DFT results

Sc₃Pt₂Al [Immm] / PET-OMat-S (machine-learned potential) / incompressibility: 106 GPa
SrMn₂F₆ [C2/m] / CHGNet 0.3.0 (machine-learned potential) (remark: not the ground state) / incompressibility: 39 GPa
PdNiPtSi₂ [Pmc2₁] / r2SCAN / incompressibility: 187 GPa
SrMnNiAs₂ [I4̄m2] / SevenNet-l3i5 (machine-learned potential) / incompressibility: 50 GPa
Sc3ZnC [Cmcm] / r2SCAN / incompressibility: 83 GPa
SrZn₃ [C2/m] / PBEsol (remark: doubtful: it relaxed to a cell whose proportions differ from the given one's by over 8%) / incompressibility: 53 GPa
Ag₂In₄AsPTe₄ [C222] / r2SCAN / incompressibility: 48 GPa
Sc4Pt2AgZn [R-3m] / PBEsol / incompressibility: 120 GPa